Simulation summary

crystal & space group & case & theory & remark & ⁹¹Zr quadrupole coupling constant CQ [MHz] & net spin within the atom's Voronoi cell [electrons] \\
\hline
monoclinic ZrO2 & P21/c, #14 & Mg(Zr)-C(O) pair, charge +1, spin 1/2, on the O site with 3 Zr at a mean 2.09 Å, about C1 symmetry, nucleus: Zr with 7 O at 2.10 to 2.20 Å, 3.36 Å from the atom with the most spin & r2SCAN on HSE06 geometries & this charge is never the stable one & -29.1 & 0.011 \\